Calculated properties

r2SCAN+D3(BJ) gives Ge2HCl5 in P21/c, No. 14 a computed smallest direct gap of 4.217 eV.

hybrid DFT (HSE06) gives Zn3STe2 in C222, No. 21 a computed smallest direct gap of 1.248 eV.